Simulation summary

With r2SCAN+rVV10, we obtain for antipolar Pbca-ZrO2 with 6.25% of the host cations replaced by gadolinium and 1.56% of the oxygen sites left vacant to compensate (lattice-matched to the polar phase's (001) plane under -1% biaxial strain, own minimum-energy orientation, cation disorder from a single Zr30Gd2O63 SQS) a cell volume normalized per cation site of 33.82 Å³ and an average in-plane stress (positive = tensile, negative = compressive) of -3.1 GPa.
With r2SCAN+rVV10, we obtain for Al–Gd co-doped polar o-phase ZrO2 (Pca2_1) with Al on 6.25% and Gd on 6.25% of cation sites, compensated by vacancies on 3.12% of O sites (stress-free, Zr28Al2Gd2O62 SQS supercell, one configuration) (remark: a more distorted form of the stress-free polar phase is lower) a cell volume normalized per cation site of 34.15 Å³ and an average polar anion displacement relative to the fluorite structure of 0.233 Å.
With r2SCAN+rVV10, we obtain for Hf0.5Zr0.5O2:(Lu,Ta) in the polar Pca2₁ phase, on 6.25% and 6.25% of cation sites respectively (zero stress, single Hf14Zr14Lu2Ta2O64 SQS, homogeneous polarization switching via the tetragonal phase) a saddle-point volume per cation site of 33.65 Å³ and a calculated band-gap energy (at the transition state) of 4.3 eV.
Calculations on polar orthorhombic (Pca21) Hf0.5Zr0.5O2 with La on 3.12% of the cation sites, Al on 3.12% of the cation sites and compensating vacancies on 1.56% of the O sites (stress-free, one quasi-random Hf15Zr15LaAlO63 cell) with r2SCAN+rVV10 yield a cell volume normalized per cation site of 33.52 Å³ and an average polar anion displacement relative to the fluorite structure of 0.277 Å.
Calculations on polar Pca2₁ Hf0.5Zr0.5O2 containing Nd on 12.5% of cation sites together with compensating O-site vacancies on 3.12% of O sites (unstressed, one Hf14Zr14Nd4O62 SQS, +P to −P along the lowest unconstrained path located, 32 f.u. switched) with r2SCAN+rVV10 (remark: 4f levels left out) yield a saddle-point volume per cation site of 34.72 Å³ and a calculated band-gap energy (at the transition state) of 3.9 eV.
Calculations on wurtzite GaN containing 16.7 at.% yttrium relative to total cations ((0001) film, εxx = εyy = +2%, single SQS cell (Ga40Y8N48)) with r2SCAN+rVV10 yield a cell volume normalized per cation site of 25.09 Å³, a c/a ratio of 1.541, a ⟨u⟩ of 0.3896 and an average in-plane stress (positive = tensile, negative = compressive) of 6.2 GPa.
With r2SCAN+rVV10, we obtain for scandium-doped ZrO2, monoclinic P21/c polymorph, 6.25% cation-site substitution, 1.56% of O sites vacant as compensation (lattice-matched to the polar phase's (111) plane under +2% biaxial strain, own minimum-energy orientation, cation disorder from a single Zr30Sc2O63 SQS) a cell volume normalized per cation site of 33.97 Å³ and an average in-plane stress (positive = tensile, negative = compressive) of -1.5 GPa.
With r2SCAN+rVV10, we obtain for tetragonal (P42/nmc) Hf0.5Zr0.5O2 with Sr on 6.25% of the cation sites and compensating vacancies on 3.12% of the O sites (stress-free, one quasi-random Hf15Zr15Sr2O62 cell) (remark: the tetragonal cell is distorted, and is tetragonal only on average) a cell volume normalized per cation site of 33.80 Å³.
With r2SCAN+rVV10, we obtain for wurtzite AlN containing 16.7 at.% lutetium relative to total cations ((0001) film, +2% biaxial strain, Al40Lu8N48 SQS cell, homogeneous polarization switching via the h-BN-like structure) a saddle-point volume per cation site of 20.65 Å³, a c/a ratio at the transition state of 1.362 and a calculated band-gap energy (at the transition state) of 2.6 eV.
With r2SCAN+rVV10, we obtain for polar orthorhombic (Pca21) HfO2 with Sc on 3.12% of the cation sites and Ta on 3.12% of the cation sites (stress-free, one quasi-random Hf30ScTaO64 cell, uniform polarization reversal with the polar and spacer layers swapping roles) a saddle-point volume per cation site of 35.08 Å³ and a calculated band-gap energy (at the transition state) of 4.8 eV.
Calculations on Hf0.5Zr0.5O2:(In,Ta) in the polar Pca2₁ phase, on 12.5% and 12.5% of cation sites respectively (zero stress, single Hf12Zr12In4Ta4O64 SQS, homogeneous polarization switching via the tetragonal phase) with r2SCAN+rVV10 yield a saddle-point volume per cation site of 33.65 Å³ and a calculated band-gap energy (at the transition state) of 4.3 eV.
Calculations on B3-type Al0.67Sc0.33N with La at 2.08% cation-site occupancy (stress-free, Al31Sc16LaN48 SQS supercell, one configuration) with r2SCAN+rVV10 yield a cell volume normalized per cation site of 23.63 Å³.
Calculations on o-HfO2 (Pca21) with 12.5 cation % Al filled layer by layer into adjacent cation planes stacked along [001] and compensating vacancies at 3.12% of the O positions (no applied stress or strain, modeled with a Hf28Al4O62 cell) with r2SCAN+rVV10 yield a cell volume normalized per cation site of 32.65 Å³ and an average polar anion displacement relative to the fluorite structure of 0.210 Å.
Calculations on B4-type AlN with 16.7% of its cation sites occupied by In, columnar dopant ordering along the c axis (zero stress, Al40In8N48 supercell, lowest-energy unconstrained polarization switching path found for 48 formula units) with r2SCAN+rVV10 yield a saddle-point volume per cation site of 22.58 Å³, a c/a ratio at the transition state of 1.604 and a calculated band-gap energy (at the transition state) of 3.3 eV.
With r2SCAN+rVV10, we obtain for polar orthorhombic (Pca21) Hf0.5Zr0.5O2 with Al on 6.25% of the cation sites and compensating vacancies on 1.56% of the O sites (stress-free, one quasi-random Hf15Zr15Al2O63 cell) a cell volume normalized per cation site of 33.21 Å³ and an average polar anion displacement relative to the fluorite structure of 0.235 Å.
Calculations on wurtzite ZnO containing 33.3 at.% magnesium relative to total cations ((0001) film, εxx = εyy = -3%, single SQS cell (Zn32Mg16O48)) with r2SCAN+rVV10 yield a cell volume normalized per cation site of 22.72 Å³, a c/a ratio of 1.692, a ⟨u⟩ of 0.3678 and an average in-plane stress (positive = tensile, negative = compressive) of -6.9 GPa.
Calculations on tetragonal (P42/nmc) HfO2:Y with Y at a cation-site fraction of 6.25% and compensating V_O at an O-site fraction of 1.56% (lattice-matched to the polar phase's (001) plane under +3% biaxial strain, own minimum-energy orientation, cation disorder from a single Hf30Y2O63 SQS) with r2SCAN+rVV10 (remark: the tetragonal cell is distorted, and is tetragonal only on average) yield a cell volume normalized per cation site of 35.27 Å³ and an average in-plane stress (positive = tensile, negative = compressive) of 5.8 GPa.
Calculations on Hf0.5Zr0.5O2 (Pca2₁) doped with Ce at 6.25% of the cation sublattice (Hf15Zr15Ce2O64 SQS (one configuration), (001) film strained biaxially by +2%, collective polarization reversal, o-t-o path) with r2SCAN+rVV10 (remark: the tetragonal structure is no minimum here, so the path may pass by others) yield a saddle-point volume per cation site of 35.02 Å³ and a calculated band-gap energy (at the transition state) of 2.6 eV.
With r2SCAN+rVV10, we obtain for Zn-Si co-doped wurtzite GaN with 8.33% Zn and 8.33% Si on the cation sites (zero stress, one Ga40Zn4Si4N48 SQS supercell, coherent switching path through the planar layered-hexagonal structure) a saddle-point volume per cation site of 21.81 Å³, a c/a ratio at the transition state of 1.413 and a calculated band-gap energy (at the transition state) of 1.9 eV.
With r2SCAN+rVV10, we obtain for zinc-doped o-HfO2 (Pbcn), dopant content 9.38% of cation sites, compensating oxygen-vacancy content 4.69% of oxygen sites (stress-free, Hf29Zn3O61 SQS supercell, one configuration) a cell volume normalized per cation site of 36.20 Å³.
Calculations on rock salt-type GaN:Ca,Zr (4.17% Ca, 4.17% Zr, relative to all cations) (stress-free, Ga44Ca2Zr2N48 SQS supercell, one configuration) with r2SCAN+rVV10 yield a cell volume normalized per cation site of 19.36 Å³.
Calculations on B3-type GaN with Y at 25% cation-site occupancy (stress-free, Ga36Y12N48 SQS supercell, one configuration) with r2SCAN+rVV10 yield a cell volume normalized per cation site of 25.55 Å³.
With r2SCAN+rVV10, we obtain for wurtzite Al0.67Sc0.33N doped with Be on 6.25% of cation sites and charge-compensated by vacancies on 2.08% of the N sites (zero stress, one Al29Sc16Be3N47 SQS supercell, coherent switching path through the planar layered-hexagonal structure) a saddle-point volume per cation site of 21.83 Å³, a c/a ratio at the transition state of 1.295 and a calculated band-gap energy (at the transition state) of 1.0 eV.
Calculations on layered hexagonal phase of AlN with an indium cation fraction of 33.3%, constrained to stay flat (εxx = εyy = +2% referred to the wurtzite phase's (0001) plane, one SQS realization, Al32In16N48) with r2SCAN+rVV10 yield a cell volume normalized per cation site of 22.40 Å³, a c/a ratio of 1.431 and an average in-plane stress (positive = tensile, negative = compressive) of -14.6 GPa.
With r2SCAN+rVV10, we obtain for polar orthorhombic Hf0.75Zr0.25O2 (space group Pca2₁) (stress-free, Hf24Zr8O64 SQS supercell, one configuration) a cell volume normalized per cation site of 33.30 Å³ and an average polar anion displacement relative to the fluorite structure of 0.288 Å.
With r2SCAN+rVV10, we obtain for wurtzite AlN containing 4.17 at.% erbium relative to total cations (stress-free, Al46Er2N48 SQS supercell, one configuration) a cell volume normalized per cation site of 21.24 Å³, a c/a ratio of 1.597 and a ⟨u⟩ of 0.3825.
Calculations on polar orthorhombic (Pca21) HfO2 with Ce on 12.5% of the cation sites (stress-free, one quasi-random Hf28Ce4O64 cell, uniform polarization reversal with the polar and spacer layers swapping roles) with r2SCAN+rVV10 (remark: another path to the same state is lower) yield a saddle-point volume per cation site of 36.14 Å³ and a calculated band-gap energy (at the transition state) of 2.5 eV.
Calculations on tetragonal HfO2 in P42/nmc with Y at 12.5% and Si at 6.25% of the cation sites and O vacancies at 3.12% of the O sites for charge neutrality (stress-free, Hf26Y4Si2O62 SQS supercell, one configuration) with r2SCAN+rVV10 yield a cell volume normalized per cation site of 33.30 Å³.
With r2SCAN+rVV10, we obtain for cubic zinc-blende Al0.75Sc0.25N with Zr substituted on 12.5% of the cation sites and 4.17% of the cation sites left vacant for charge compensation (stress-free, Al28Sc12Zr6N48 SQS supercell, one configuration) a cell volume normalized per cation site of 24.08 Å³.
Calculations on tetragonal (P42/nmc) ZrO2 with La on 6.25% of the cation sites and compensating vacancies on 1.56% of the O sites (clamped to the polar phase's (111) plane at +2% biaxial strain, in its own lowest orientation, one quasi-random Zr30La2O63 cell) with r2SCAN+rVV10 (remark: the tetragonal cell is distorted, and is tetragonal only on average) yield a cell volume normalized per cation site of 34.92 Å³ and an average in-plane stress (positive = tensile, negative = compressive) of 3.6 GPa.
Calculations on polar orthorhombic (Pca21) ZrO2 with La on 6.25% of the cation sites, Ge on 3.12% of the cation sites and compensating vacancies on 1.56% of the O sites (stress-free, one quasi-random Zr29La2GeO63 cell, uniform polarization reversal with the polar and spacer layers swapping roles) with r2SCAN+rVV10 (remark: includes an atom's hop to another site) yield a saddle-point volume per cation site of 34.72 Å³ and a calculated band-gap energy (at the transition state) of 4.3 eV.
With r2SCAN+rVV10, we obtain for polar orthorhombic (Pca21) HfO2 with Al on 12.5% of the cation sites and F on 6.25% of the anion sites (stress-free, one quasi-random Hf28Al4O60F4 cell, uniform polarization reversal with oxygen crossing the cation planes, through Pbcm) (remark: a more distorted form of the stress-free polar phase is lower) a saddle-point volume per cation site of 31.88 Å³ and a calculated band-gap energy (at the transition state) of 4.6 eV.